Simulation summary

formula	case	theory	remark	lowest eigenvalue of the elastic dipole tensor in charge state -2, with the Fermi level at the VBM (positive for lattice expansion) [eV]	intermediate principal double-force moment of the defect (elastic dipole, positive = expansive), charge -2, Fermi level at the top of the valence band [eV]	maximum eigenvalue of the elastic dipole tensor P_ij for q = -2 and E_F = E_VBM (positive = expansive) [eV]
β-Ga2O3	complex of an O interstitial and Al replacing Ga (O_i–Al_Ga), lowest formation energy configuration for each q	DFT (r2SCAN)	not checked against measurements	-5.9	12.8	19.8